Calculated properties

When a neutral Te-on-Bi antisite (TeBi) (site 2 of 2) in barium bismuth telluride (Ba$_8$Bi$_5$Te) in I$\bar{4}$, tetragonal (28-atom cell) is calculated with optB88-vdW (remark: doubtful: the average over energy may be far from the value at the Fermi level itself, and can even change the other way), the density of states within about 0.4 eV of the Fermi level is 0.534 states/eV per atom. We ran PBEsol on Co substituting for Pt (site 2 of 2) in D024 TiPt3 in P63/mmc (1 in 24) and found that its density of states within about 0.4 eV of the Fermi level is 0.534 states/eV per atom, its spin polarisation near the Fermi level is -8.57 %, its net spin moment of the cell is 0.788 μB and its largest spin moment on one atom is 0.936 μB. We ran MVS on Ti2CrIr in Fm-3m and found that its density of states within about 0.4 eV of the Fermi level is 0.613 states/eV per atom, its spin polarisation near the Fermi level is -75.30 % and its largest spin moment on one atom is 1.920 μB. We ran PBEsol on substitutional Rh on the Co site (RhCo) (next to 4 Ag, 5 Co and 3 Cu) in Co-Ag-Cu compound Co$_3$AgCu$_2$ in Cm, monoclinic (1 in 18) and found that its density of states within about 0.4 eV of the Fermi level is 0.967 states/eV per atom, its spin polarisation near the Fermi level is -64.21 %, its net spin moment of the cell is 27.87 μB and its largest spin moment on one atom is 1.697 μB. We ran HSEsol on substitutional I on the Se site (ISe) in palladium mercury selenide (Pd$_5$HgSe) in P4/mmm, tetragonal (1 in 4) and found that its density of states within about 0.4 eV of the Fermi level is 0.250 states/eV per atom. We ran PBEsol on the Co-Pt-Ni-Rh compound Co$_4$Pt$_4$Ni$_5$Rh in Pm, monoclinic and found that its density of states within about 0.4 eV of the Fermi level is 1.312 states/eV per atom, its spin polarisation near the Fermi level is -50.11 %, its largest spin moment on one atom is 1.798 μB and its energy of mixing from Co2Pt2Ni3 and Co2Pt2Rh3 in the R3m structure is 1.575 meV/atom. When substitutional S on the Se site (SSe) (site 3 of 4) in hafnium zirconium tantalum selenide (HfZr$_2$TaSe$_8$) in P2/m, monoclinic (1 in 16) is calculated with LDA, the density of states within about 0.4 eV of the Fermi level is 0.326 states/eV per atom. When the Mg-Al compound Mg$_3$Al$_{13}$ in Amm2, orthorhombic is calculated with AM05 (remark: doubtful: the k-mesh, or the interpolation on it, may be too coarse), the density of states within about 0.4 eV of the Fermi level is 0.331 states/eV per atom. We ran LDA on substitutional B on the Si site (BSi) (site 4 of 5) in Ge$_2$Si$_5$C in Cm, monoclinic (1 in 30) and found that its density of states within about 0.4 eV of the Fermi level is 0.107 states/eV per atom. When substitutional Zn on the In site (ZnIn) (site 2 of 2) in indium gallium antimonide (InGaSb$_2$) in C222, orthorhombic (1 in 9) is calculated with HSE06 (remark: doubtful: the cells may differ in a second way, such as a distortion that only some of them made, so their differences needn't come from the stated change), the density of states within about 0.4 eV of the Fermi level is 0.364 states/eV per atom. We ran rMS-RPBEl on the Ni-Cu-Al compound NiCu$_2$Al in I$\bar{4}$m2, tetragonal and found that its density of states within about 0.4 eV of the Fermi level is 0.396 states/eV per atom. We ran r2SCAN on substitutional Si on the O site (Si$_{O}$) in rutile VO$_2$ in P4$_2$/mnm, tetragonal (6.25% Si) (remark: doubtful: the cell's symmetry or starting geometry may have kept it from a lower structure) and found that its density of states within about 0.4 eV of the Fermi level is 0.405 states/eV per atom, its spin polarisation near the Fermi level is 67.90 %, its net spin moment of the cell is 7.446 μB and its largest spin moment on one atom is 1.485 μB.